intermetallic Mg3ZnAl(110) surface [C2/m], 8.4 Å film by r²SCAN → mean NN distance 2.793 Å, extent of the slab's atomic coordinates along the surface normal 8.295 Å, closest atom–atom distance 2.694 Å
intermetallic Y2Cu2In [C2/m] by PBEsol → volume per atom 20.6 Å³ per atom
CoPdAs6 [C2/m], (110) surface, 8.9 Å film by PBEsol → E_surf 1.00 J/m²
potassium zirconium telluride KZrTe2 [R3m], (11-20)-oriented surface, 6.1 Å film by r²SCAN → work function Φ 3.39 eV